Calculations on post-perovskite calcium ruthenium trioxide with vdW-DF2 yield an electronic density of states near the Fermi level (within about 0.4 eV) of 0.816 states/eV per atom.
With PBEsol, we obtain for U2Pt2In in P4/mbm (remark: not the ground state) an E_form of -0.40 eV per atom.